DFT results

| crystal | space group | system | method | remark | electronic density of states near the Fermi level (within about 0.4 eV) [states/eV per atom] |
|---|---|---|---|---|---|
| monoclinic TaSn3SSe7 | Pm | Bi on the Se site (site 7 of 7), x_Bi = 14.3% | optB88-vdW | doubtful: the average over energy may be far from the value at the Fermi level itself, and can even change the other way | 0.271 |
| tetragonal Ca4MgAg3 | P4/mmm | Au on the Ag site (site 2 of 3), 1 out of 12 | vdW-DF2 | - | 0.752 |